DFT results

4H-silicon carbide (space group P6₃mc), Be atom occupying a C lattice site (Be_C), 4H polytype, quasi-cubic carbon site, -1 charge state, spin-1/2, approximately Cs symmetry; hybrid DFT (HSE06); spin population summed over all Be atoms: 0.32 electrons; spin population summed over all C atoms: 0.31 electrons; spin population summed over all Si atoms: 0.38 electrons
gallium nitride, Be–Mn complex (Be_Ga–Mn_Ga), q = +1, S = 1, approx. Cs point group; r2SCAN on HSE06 geometries; spin population summed over all Be atoms: 0.01 electrons; spin population summed over all Ga atoms: 0.11 electrons; spin population summed over all Mn atoms: 1.95 electrons; spin population summed over all N atoms: -0.07 electrons
carbon (space group Fd-3m), Be-vacancy complex (Be_C–v_C), spin-1/2 center with charge +1, near-Cs symmetry; DD-PBE0 on HSE06 geometries (remark: may not be the lowest state of this charge); spin population summed over all Be atoms: 0.13 electrons; spin population summed over all C atoms: 0.87 electrons